First-principles data

crystal	symmetry	system	theory	result
LaPt4NiGa2	R-3m	-	DFT-PBEsol	E_f -0.7 eV per atom
ThPb	P4/mmm	-	DFT-HSE06	calculated E_gap 0.0 eV
CoIn2	Fddd	+1.5% uniaxial strain parallel to [001]	WC	density of states within about 0.4 eV of the Fermi energy 0.948 states/eV per atom
TaNb3W2Mo6	Immm	at 6 GPa	SOGGA	density of states within about 0.4 eV of the Fermi energy 0.507 states/eV per atom